Compound, Symmetry, Functional, Heat of formation [eV/atom]
Re5B7, P63/mmc, r²SCAN, -0.22